| crystal | space group | functional | remark | result |
|---|---|---|---|---|
| HfAg3Cs2F12 | C2, No. 5 | r2SCAN | - | highest magnetic moment on any atom 0.50 Bohr magnetons; magnetization 0.00 T; energy of the lowest non-ferromagnetic order relative to the ferromagnetic state -59 meV per magnetic atom |
| Mn2Fe4O9 | C2/c | r2SCAN+U | - | highest magnetic moment on any atom 3.87 Bohr magnetons; magnetization 0.00 T; energy of the lowest non-ferromagnetic order relative to the ferromagnetic state -185 meV per magnetic atom |
| Y2CaBa2C3 | P-1, No. 2 | r2SCAN | - | highest magnetic moment on any atom 0.05 Bohr magnetons; magnetization 0.00 T; magnitude of the spin polarisation P at the Fermi energy 0.00 % |
| GaCuTi6 | Pmm2, No. 25 | r2SCAN | the magnetic order is undecided | highest magnetic moment on any atom 0.85 Bohr magnetons; magnetization 0.04 T; magnitude of the spin polarisation P at the Fermi energy 1 % |
| FeP3N6 | Ibam, No. 72 | r2SCAN+rVV10 | - | highest magnetic moment on any atom 2.61 Bohr magnetons; magnetization 0.00 T; energy of the lowest non-ferromagnetic order relative to the ferromagnetic state -6 meV per magnetic atom |
| Mo2MnNiMg2Li2O8 | C222, No. 21 | r2SCAN+U | - | highest magnetic moment on any atom 4.15 Bohr magnetons; magnetization 0.00 T; energy of the lowest non-ferromagnetic order relative to the ferromagnetic state -127.7 meV per magnetic atom |
| MgCoC | Cmmm | r2SCAN | - | highest magnetic moment on any atom 0.98 Bohr magnetons; magnetization 0.00 T; magnitude of the spin polarisation P at the Fermi energy 0.00 %; energy of the lowest non-ferromagnetic order relative to the ferromagnetic state -6 meV per magnetic atom |
| Pd9Co3Ti3Sc | R-3m, No. 166 | r2SCAN | the magnetic order is undecided | highest magnetic moment on any atom 1.61 Bohr magnetons; magnetization 0.16 T; magnitude of the spin polarisation P at the Fermi energy 72 %; energy of the lowest non-ferromagnetic order relative to the ferromagnetic state 3 meV per magnetic atom |